DFT results

According to r2SCAN, the F_O defect in a-In-Ga-O (In/Ga = 3/1) (O site, originally CN = 3 with r(O–Ga) = 1.84, 1.88 Å and r(O–In) = 2.18 Å) (remark: a learned potential made the glass; not checked against measurements; one site in one model) has a reaction energy of filling the O vacancy (negative if favourable) (from ½F2, charge 0 when empty and +1 when filled, Fermi level at the conduction band minimum) of -4.74 eV and a reaction energy of filling the O vacancy (negative if favourable) (from ½F2, charge +2 when empty and +1 when filled, Fermi level at the conduction band minimum) of -4.32 eV. According to scalar-relativistic CCSD(T), a neutral Cu atom interacting with a neutral Ag atom in vacuum (head-on impact, CM-frame energies, lowest electronic state obtained) (remark: not checked against measurements) has a distance of closest approach (at 1 eV) of 1.837 Å, a distance of closest approach (at 3 eV) of 1.737 Å, a distance of closest approach (at 10 eV) of 1.557 Å, a distance of closest approach (at 30 eV) of 1.344 Å and a distance of closest approach (at 100 eV) of 1.084 Å. At the harmonic transition-state theory on RPBE//rev-vdW-DF2 level, SiClI3_ad → SiClI2_ad + I_ad on RhSi(011) (MnP-type, Si-terminated, axes b < a < c) (remark: a reactant or product has no intact minimum; further bonds break past the saddle) shows a log10 of the reaction probability per collision from the gas (300 °C) of -8.1. At the PBEsol + transition-state theory with r2SCAN vibrations level, NiAl3 (space group Pnma, #62) (off-stoichiometric, +0.2 at.% Ni) (remark: the same calculation in r2SCAN missed its lab check on diffusion in compounds; leaves out a mechanism that could be faster; a lower path may exist) shows a Arrhenius activation energy at 300 °C of the net-transport (not tracer) diffusivity of Al (along c) of 1.67 eV, a log10 of the net-transport (not tracer) diffusivity of Al in cm²/s at 100 °C (along c) of -24.5, a log10 of the net-transport (not tracer) diffusivity of Al in cm²/s at 300 °C (along c) of -16.7 and a log10 of the net-transport (not tracer) diffusivity of Al in cm²/s at 400 °C (along c) of -14.5. At the HISS level, O-vacancy defect near the interface of an amorphous HfO2 film on amorphous InGaZnO4 (a-HfO2 side, 5.6 Å from interface 2, site with 3 Hf nearest neighbors, Fermi level at the valence band maximum of a-InGaZnO4, O2 molecule reference) (remark: one site in one model; the defect moves or rebonds away from this site; a lower structure may be missing; not checked against measurements) shows a formation energy (charge +2) of -4.34 eV. According to detailed balance with unit sticking on rev-vdW-DF2, SiF4 adsorbed on Si-terminated IrSi(011) (axes b < a < c) (remark: this method missed its lab check on binding energies) has a log10 of the desorption rate constant in s⁻¹ (200 °C) of 12.8, a log10 of the desorption rate constant in s⁻¹ (300 °C) of 13.0 and a log10 of the desorption rate constant in s⁻¹ (400 °C) of 13.2. At the ωB97M-V//ωB97X-D3(BJ) level, loss of Cl⁻ from gaseous SnCl2(OH)2⁻ to give SnCl(OH)2 (remark: not checked against measurements) shows a dissociation energy at 0 K of 2.08 eV. At the HSE06 on r2SCAN geometries level, an O atom (bonded to 2 In and 1 Ga; 2.82 Å from the defect) at an O vacancy (charge +2; the missing O was bonded to 1 In, 1 Ga and 1 Zn; nearest metals In at 1.7 Å, Zn at 2.1 Å, Zn at 3.0 Å, Ga at 3.1 Å and Ga at 3.4 Å) in InGaZnO4 in the amorphous state (remark: such values missed their lab check; a learned potential made the glass; includes a lasting rearrangement of the glass) shows a quadrupole coupling C_Q of ¹⁷O of 2.70 MHz. According to a collision-limit estimate on ωB97M-V//PBE0-D3(BJ) with Lindemann falloff, the gas-phase reaction CH2CHC(O)CHCHCCH → CH2CHCO + CHCHCCH (remark: not checked against measurements) has a log10 of an upper bound on the rate constant in s⁻¹ (300 °C, in 100 Pa of N2) of -16.0. According to r2SCAN+rVV10, the reaction Si-N + H2O → Si-OH + H-N of one molecule with one Si-N bond in hydrogenated amorphous silicon nitride (SiN:H) with 20% H (modelled as Si44N62H26) (at one 1.74 Å bond picked for a low transition state, with the attacked Si bonded to 4 N, and the leaving N to 1 H and 2 Si at angles of 115° and 124° to the bond) (remark: barely checked against measurements; the glass is a bond-switching model; probably about 0.2 eV too low, to judge by coupled cluster on molecules; the attacked bond doesn't fully break) has a transition-state energy (relative to the free gas and the empty glass) of 0.12 eV. According to r2SCAN, hydrogen interstitial (H_i) in amorphous In-Zn oxide with In:Zn = 5:1 (+1 charge state, OH with O bonded to Zn (1.96 Å) and In×2 (2.22/2.39 Å), d(H···O) = 1.63 Å to the next O) (remark: a learned potential made the glass; this method's wavenumbers just missed their lab check) has a harmonic O-H stretch wavenumber of 2856 cm-1, a O-H bond length of 1.008 Å and a Bader charge of H of 0.62 e. According to DD-PBE0 on HSE06 geometries, the F-H pair (F_i–H_i) in wurtzite GaN (space group P63mc, #186) (q = +1, S = 1/2, approximately C1 symmetry) (remark: a lower, rearranged state exists) has a net spin on all the F atoms of 0.09 electrons, a net spin on all the Ga atoms of 0.00 electrons, a net spin on all the H atoms of 0.05 electrons and a net spin on all the N atoms of 0.86 electrons. At the r2SCAN+rVV10 level, the ligand transfer F* + BCl3 → Cl* + BFCl2, which hands Cl to a top Hf atom (originally bonded to 5 F and 3 O) on fluorinated m-HfO2(-111), F areal density 18.3 × 10¹⁴ cm⁻² (surface unit cell of 1.31 nm²) (remark: the starting site has a lower form; the surface is metastable, as it has a lower form) shows a Bader charge of the reacting F atom at the transition state of -0.85 e, a Bader charge of the reacting B atom at the transition state of 2.20 e and a Bader charge of the reacting Cl atom at the transition state of -0.56 e. At the r2SCAN level, Al at the Mo(110)/α-quartz SiO2(0001) coincidence interface with O-terminated SiO2 (one impurity atom per 1.19 nm², near-coincidence match of 17:6 surface cells, in-plane rotation 4.7°, misfit accommodated by straining SiO2 -0.9% and -4.3%) (remark: this method missed its lab check; an idealized interface, with no sites tried inside the SiO2; the partner has distorted; the conductor would break within itself first; the fracture surfaces are metastable; the bare oxygen-rich face may have a lower form) shows a Rice-Wang change in the work of separation per solute atom (negative if embrittling) (solute on the Mo fracture surface) of -0.23 eV and a change in the work of separation per area (solute on the Mo fracture surface) of -0.03 J/m². According to optB88-vdW//rev-vdW-DF2, the surface reaction TaBr5* + H* → TaBr4* + HBr* on the Al-terminated Al3Ta(110) surface (remark: the same calculation in rev-vdW-DF2 missed its lab check; close to its periodic image, so may depend on the cell's size; probably too high; only an estimate, as no saddle converged) has an activation barrier from the separately adsorbed reactants of 0.39 eV. At the HSE06 level, the N_O defect in a-Ga-Zn-O (Ga/Zn = 5/1) (O site, pre-defect bonds to Ga of 1.83/1.86/1.93 Å, EF = EC, vs. ½N2 and ½O2) (remark: a learned potential made the glass; not checked against measurements, and a related check on crystals missed; one site in one model; includes a lasting rearrangement of the glass) shows a formation energy (charge -1) of 2.97 eV. According to HSE06 on r2SCAN geometries, an O atom (bonded to 1 Ga and 3 Zn; 3.09 Å from the defect) at interstitial H (charge +1; as a hydroxyl; nearest metals Zn at 2.3 Å, Ga at 2.4 Å, Ga at 2.7 Å, Zn at 2.8 Å and Zn at 3.2 Å) in amorphous InGaZnO_x (In/Ga/Zn molar ratio 1/1/4) (remark: such values missed their lab check; a learned potential made the glass; includes a lasting rearrangement of the glass) has a quadrupole coupling C_Q of ¹⁷O of -2.68 MHz. According to PBEsol ΔSCF on r2SCAN+rVV10 geometries, an O atom (bonded to C, and to Rh of the surface) of intact adsorbed HCOOH on pristine rhodium (111) substrate (surface coverage 1.01 nm⁻²) (remark: at best metastable, as a reacted form is lower) has a core-level O 1s binding energy (from the Fermi level, calibrated to one measured line) of 532.23 eV. At the r2SCAN+rVV10 level, a P interstitial (P_i) in alpha-Sb2Te3 shows a distance from the P atom to its nearest neighbour, Te (charge -1) of 2.41 Å. According to optB88-vdW//rev-vdW-DF2, the splitting of adsorbed CHCHC into adsorbed CHCC and one hydrogen adatom on the nitrogen-terminated (10-11) plane of epsilon-phase TaN (remark: not checked against measurements) has a reaction energy (each species adsorbed separately) of -0.45 eV. At the r2SCAN+rVV10 level, wurtzite-structure Al0.67Sc0.33N with 16.7% of its cation sites occupied by Ga (fully relaxed, one Al24Sc16Ga8N48 SQS, uniform switching through the layered hexagonal (P6_3/mmc) structure) (remark: this method missed its lab check; real films switch at far lower fields) shows an intrinsic coercive field from the path's steepest slope (forward) of 15.4 MV/cm and an intrinsic coercive field from the path's steepest slope (backward) of 15.4 MV/cm. According to r2SCAN+rVV10, tetragonal ZrO2:Ce (P42/nmc, Ce at 6.25% of cations) (cell and ions relaxed to zero stress, single Zr30Ce2O64 SQS cell) has a volume per cation site of 33.97 Å³. According to r2SCAN, C on Si's site next to Mg on Si's site in α-quartz SiO2 (space group P3221) (charge -2, C1 symmetry, local vibrational mode: the 3rd highest of 4, in a phonon gap) has a share of the mode's kinetic energy (on an O 1.46 Å from the defect's C) of 0.03. According to r2SCAN, a Nb atom occupying a Zr lattice site (NbZr) in TiZrPb2O6 (space group R3m, #160) (remark: the spin is unsure) has a unpaired electrons (charge +1) of 0.0, a unpaired electrons (charge 0) of 1, a unpaired electrons (charge -1) of 2, a local moment on the Nb atom (charge 0, in its PAW sphere) of 0.32 μB and a local moment on the Nb atom (charge -1, in its PAW sphere) of 0.55 μB.